DFT results

1. amorphous ternary oxide containing gallium and zinc in a mole ratio of 5 to 1, O atom (bonded to 3 Ga; 2.49 Å from the defect) at interstitial H (charge -1; as a hydroxyl; nearest metals Zn at 2.5 Å, Ga at 2.5 Å, Ga at 2.5 Å, Ga at 2.6 Å and Ga at 2.8 Å): r²SCAN (remark: such values missed their lab check; a learned potential made the glass; metals trap two of the electrons; includes a lasting rearrangement of the glass) ¹⁷O quadrupole coupling C_Q (eQV_zz/h) 3.76 MHz, EFG asymmetry parameter η 0.23
2. amorphous In-Ga oxide (In:Ga = 1:1), O atom (bonded to 2 In and 1 Ga; 3.14 Å from the defect) at an O vacancy with one H 3.7 Å away (charge -1; as H on metal; the missing O was bonded to 1 In and 2 Ga; the metals nearest to the vacant site are In at 1.5 Å, In at 2.0 Å, In at 2.4 Å, In at 3.3 Å and Ga at 3.3 Å): r²SCAN (remark: such values missed their lab check; a learned potential made the glass; it may ionize in a larger cell; metals trap two of the electrons, and in HSE06 such forms are almost never as stable as charge +1) ¹⁷O quadrupole coupling C_Q (eQV_zz/h) 5.30 MHz, EFG asymmetry parameter η 0.58
3. amorphous ternary oxide containing indium and zinc in a mole ratio of 1 to 5, O atom (bonded to 2 In and 2 Zn; 3.00 Å from the defect) at an O vacancy holding two H (charge 0; as two H on metals; the missing O was bonded to 2 In and 2 Zn; nearest metals Zn at 1.9 Å, In at 2.2 Å, In at 2.5 Å, Zn at 2.7 Å and Zn at 3.6 Å): HSE06 on r²SCAN geometries (remark: such values missed their lab check; a learned potential made the glass) ¹⁷O quadrupole coupling C_Q (eQV_zz/h) 2.78 MHz
4. amorphous ternary oxide containing indium and zinc in a mole ratio of 1 to 1, O atom (bonded to 1 In and 2 Zn; 3.64 Å from the defect) at an O vacancy holding one H (charge +1; as H on metal; the missing O was bonded to 1 In and 2 Zn; nearest metals Zn at 1.7 Å, Zn at 1.9 Å, In at 2.2 Å, Zn at 3.3 Å and Zn at 3.5 Å): LAK on r²SCAN geometries (remark: such values missed their lab check; a learned potential made the glass) ¹⁷O quadrupole coupling C_Q (eQV_zz/h) 4.31 MHz